Calculated properties

Mg-Au-Ga compound MgAu2Ga [Fm-3m], (001)-plane biaxial strain: +2.4% by r2SCAN+D4 → mean density of states in a window of roughly ±0.2 eV centred on EF 0.270 states/eV per atom
Ti2ZrRuN4 (titanium zirconium ruthenium nitride) [P-6m2], pressurized to 3 GPa by HSE12 → mean density of states in a window of roughly ±0.2 eV centred on EF 0.460 states/eV per atom
NbTe2 [P-6m2] by r2SCAN+D3(BJ) → lattice parameter a 3.688 angstrom, cell length c 27.14 angstrom, density ρ 7.231 g/cm3, average nearest-neighbor distance 2.795 angstrom, shortest Te–neighbor distance in the first coordination shell 2.788 angstrom, distance from tellurium to the furthest atom in its first coordination sphere 2.802 angstrom [measured: NbTe2 (C2/m): density 7.6 g/cm³]
Sn3Ge7Si2 [Cm] by TPSS (remark: doubtful: it includes the strain energy of another functional's geometry) → ΔEf 0.09 eV/atom
Mn3NbZn8 [P3m1] by PBEsol → total magnetic moment per atom 0.65 μB per atom
In2TiF6 [C2/m] by r²SCAN → electron effective mass m* 1.89 m_e
Y-Pd-In compound Y3PdIn5 [P-62m] by PET-MAD-S 1.6 (machine-learned potential) → atomic volume 24.1 Å3/atom
PdS2F6 [P-1] by rev-vdW-DF2 → atomic volume 15.1 Å3/atom
Co-Pt compound Co2Pt7 [P-31m] by EAM (force field) → elastic stiffness constant C44 69.49 GPa, isotropic Poisson ratio (VRH) 0.375, aggregate compressional wave velocity VP 4.434 km s⁻¹, S-wave velocity of the polycrystalline material 1.985 km s⁻¹, elastic Debye temperature θD 276.0 K
LaInZnTe3 (lanthanum indium zinc telluride) [Cmcm] by BEEF-vdW → directionally averaged hole effective mass (harmonic mean) 0.454 m_e
In4Al3N7 (indium aluminum nitride) [R3m], with the lattice vectors of Sc4Al3N7 by HSE06 → average nearest-neighbor distance 2.127 angstrom, mean In-site bond distance (CN = 6) 2.224 angstrom
Cu-Au-Ag-Zn compound Cu3AuAg2Zn8 [Pm] by r²SCAN (remark: doubtful: the cell's symmetry or starting geometry may have kept it from a lower structure) → atomic volume 14.9 Å3/atom